FeNb3 (space group #225), constrained to the Nb3Ru lattice by HISS → magnetic moment per atom 0.40 μB/atom
B2 MnNi (space group #221), uniaxial [110] strain of +1.6%, laterally clamped by DFT-LDA → magnetic moment per atom 2.16 μB/atom
CuFeInTi (space group #216) by DFT-LDA (remark: not the ground state) → magnetic moment per atom 0.23 μB/atom
ScZrCoZn (space group P4mm), +3% shear strain between [001] and [100] by mBEEF → magnetic moment per atom 0.19 μB/atom
MnSnSr (space group #129), constrained to the BaMnSn lattice by rev-vdW-DF2 → magnetic moment per atom 0.00 μB/atom
CoF6Pt (space group #148), +1.6% isotropic strain within the (10-10) plane by hybrid DFT (HSE06) → magnetic moment per atom 0.38 μB/atom
Nb2MoCo (space group P4/mmm), +2.4% uniaxial strain along [001] by TASK → magnetic moment per atom 0.34 μB/atom
B2CrFe (space group #38) by MS-B86bl → magnetic moment per atom 0.67 μB/atom
ScMnPb (space group P63/mmc) by vdW-DF → magnetic moment per atom 0.98 μB/atom
CoCrSiTi (space group #216), constrained to the CrMnCoSi lattice by WC → magnetic moment per atom 0.24 μB/atom
tetragonal BFe2 (space group #140) by DFT-LDA → magnetic moment per atom 1.07 μB/atom; vs measured: saturation moment per atom 1.28 μB (Al2Cu type, bulk magnetic measurements)
F5SrTi (space group #15), under an applied pressure of 4.5 GPa by DFT (r2SCAN) → magnetic moment per atom 0.14 μB/atom
Ce3NaRb2S6 (space group #12) by DFT (r2SCAN) → magnetic moment per atom 0.25 μB/atom
Co3Ge2Sn2 (space group #71) by DFT (PBEsol) → magnetic moment per atom 0.08 μB/atom
CoNbO3 (space group R-3) by DFT (PBEsol) (remark: not the ground state) → magnetic moment per atom 0.40 μB/atom
CrFe2NSc (space group #123), constrained to the MoFe2ScN lattice by hybrid DFT (HSE06) → magnetic moment per atom 0.60 μB/atom
GaGe2Ni9 (space group #164) by HISS → magnetic moment per atom 0.42 μB/atom
F6FeV (space group #148), +2% isotropic strain within the (0001) plane by optB88-vdW → magnetic moment per atom 0.38 μB/atom
CaFeOTe (space group #11), constrained to the CaFeOSe lattice by PBE0 → magnetic moment per atom 0.00 μB/atom
CoPt2 (space group #71) by r2SCAN+SOC → magnetic moment per atom 0.89 μB/atom
Fe6InSi (space group P4/mmm) by DFT (PBEsol) → magnetic moment per atom 1.41 μB/atom
AlRuTi (space group #107) by HISS → magnetic moment per atom 0.33 μB/atom
Ba2CoZnO2Se2 (space group P3m1), on the lattice of Sr2CoZnO2Se2 by optB88-vdW+U → magnetic moment per atom 0.38 μB/atom
L12 Fe3Ga (space group #221) by r2SCAN+SOC → magnetic moment per atom 1.82 μB/atom